Ti3NbN (R-3m) / r2SCAN+SOC / density of states within about 0.4 eV of the Fermi level 0.615 states/eV per atom
trigonal Bi1 In2 Ni1 Pd1 (P3m1), neutral In-on-Pd antisite (In<sub>Pd</sub>), 30-atom host supercell / HSE06 / density of states within about 0.4 eV of the Fermi level 0.355 states/eV per atom
tetragonal La1 Se1 Sn1 (I4/mmm), neutral Sn interstitial (Sn<sub>i</sub>), 30-atom host supercell / HSE06 / density of states within about 0.4 eV of the Fermi level 0.194 states/eV per atom
orthorhombic Ag2 Co1 Sc3 (Cmmm) / HSE06 / density of states within about 0.4 eV of the Fermi level 0.547 states/eV per atom
SrAu2P (I-4m2), Se substituting for P, 1 in 9 / PBEsol / density of states within about 0.4 eV of the Fermi level 0.374 states/eV per atom
LaRhPdGa2 (P4/nmm) / r2SCAN+D3(BJ) / density of states within about 0.4 eV of the Fermi level 0.499 states/eV per atom
tetragonal Ag1 Ga1 Pd1 Pt1 (P4mm), neutral Pt-on-Pd antisite (Pt<sub>Pd</sub>), 32-atom host supercell / HSE06 / density of states within about 0.4 eV of the Fermi level 0.204 states/eV per atom
Ba6Ga5N (R-3c) / rev-vdW-DF2 / density of states within about 0.4 eV of the Fermi level 0.492 states/eV per atom
D022 NbPd<sub>3</sub> (I4/mmm), Cd on the Nb site (Cd<sub>Nb</sub>), on 1 of 9 sublattice sites / PBEsol / density of states within about 0.4 eV of the Fermi level 0.515 states/eV per atom
orthorhombic Co3 Ni5 (Cmmm) / LDA / density of states within about 0.4 eV of the Fermi level 1.329 states/eV per atom / spin polarisation near the Fermi level -66.32 % / largest spin moment on one atom 1.630 μB
cubic Pt1 Ti3 (Pm-3n), Nb on the Ti site (Nb<sub>Ti</sub>), on 1 of 24 sublattice sites / r2SCAN+SOC / density of states within about 0.4 eV of the Fermi level 1.107 states/eV per atom
La3Pt4Zn4 (C2/m), Ga substituting for Zn, 1 in 12 / r2SCAN / density of states within about 0.4 eV of the Fermi level 0.498 states/eV per atom
trigonal Au3 Ga6 Sr2 (P31m), neutral missing Ga atom (V<sub>Ga</sub>) (4-fold site), 33-atom host supercell / HSE12s / density of states within about 0.4 eV of the Fermi level 0.375 states/eV per atom
tetragonal Al1 Co1 Nb1 (I4mm) / PBEsol / density of states within about 0.4 eV of the Fermi level 0.858 states/eV per atom / spin polarisation near the Fermi level -0.82 % / largest spin moment on one atom 0.077 μB
orthorhombic Pt1 Sc1 Zn1 (Cmcm), neutral Sc-on-Zn antisite (Sc<sub>Zn</sub>), 36-atom host supercell / r2SCAN+D3(BJ)-ATM / density of states within about 0.4 eV of the Fermi level 0.469 states/eV per atom
CrZrTaC3 (Imm2) / PBEsol / density of states within about 0.4 eV of the Fermi level 0.468 states/eV per atom / spin polarisation near the Fermi level 37.49 % / largest spin moment on one atom 1.766 μB
orthorhombic C15 N1 Ta8 Ti8 (Fmm2) / vdW-DF3-opt2 / density of states within about 0.4 eV of the Fermi level 0.288 states/eV per atom
rhombohedral Au1 Pd8 Sn6 (R-3) / r2SCAN / density of states within about 0.4 eV of the Fermi level 0.358 states/eV per atom
hexagonal As4 Ca1 Mn6 (P-6m2) / r2SCAN (remark: not the ground state) / density of states within about 0.4 eV of the Fermi level 0.599 states/eV per atom / spin polarisation near the Fermi level -16.28 % / largest spin moment on one atom 3.689 μB
NiPt3TiSi3 (Cmm2) / PBEsol / density of states within about 0.4 eV of the Fermi level 0.534 states/eV per atom
cubic Mg1 Ni4 Ti1 (F-43m), neutral Ni-on-Ti antisite (Ni<sub>Ti</sub>), 24-atom host supercell / MS2 / density of states within about 0.4 eV of the Fermi level 0.962 states/eV per atom
tetragonal Al1 Ca2 La1 N1 (P4/mmm), neutral La-on-Al antisite (La<sub>Al</sub>), 30-atom host supercell / r2SCAN+rVV10 / density of states within about 0.4 eV of the Fermi level 0.593 states/eV per atom
cubic SrNiO<sub>3</sub> / PBEsol (remark: doubtful) / density of states within about 0.4 eV of the Fermi level 1.097 states/eV per atom / largest spin moment on one atom 0.343 μB
Ti2AgAuZn4 (P4/mmm) / r2SCAN / density of states within about 0.4 eV of the Fermi level 0.835 states/eV per atom
MgPtCuIn (F-43m), Co substituting for Cu, 1 in 8 / r2SCAN+rVV10 / density of states within about 0.4 eV of the Fermi level 0.310 states/eV per atom / spin polarisation near the Fermi level -4.19 % / net spin moment of the cell 1.627 μB / largest spin moment on one atom 1.755 μB
orthorhombic Au1 Cs2 O4 Pd1 (Amm2), neutral Pd interstitial (Pd<sub>i</sub>), 32-atom host supercell / r2SCAN / density of states within about 0.4 eV of the Fermi level 0.434 states/eV per atom
tetragonal Al3 Ni2 V1 (P4/mmm) / PBEsol / density of states within about 0.4 eV of the Fermi level 0.519 states/eV per atom
ScCu3Ag2 (R3m) / MS-PBEl / density of states within about 0.4 eV of the Fermi level 0.536 states/eV per atom
tetragonal C1 N2 Nb1 Ti2 (I4/mmm), neutral missing C atom (V<sub>C</sub>), 30-atom host supercell / r2SCAN+rVV10 / density of states within about 0.4 eV of the Fermi level 0.392 states/eV per atom
La3NiAl5 (P31m), neutral Al vacancy (6-fold site), 27-atom cell / AM05 / density of states within about 0.4 eV of the Fermi level 0.696 states/eV per atom
orthorhombic Al1 Cu1 Pt2 (Pmmm) / PBEsol / density of states within about 0.4 eV of the Fermi level 0.252 states/eV per atom
rhombohedral Au2 Pt1 Sn3 (R-3c), In on the Sn site (In<sub>Sn</sub>), on 1 of 12 sublattice sites / PBEsol / density of states within about 0.4 eV of the Fermi level 0.397 states/eV per atom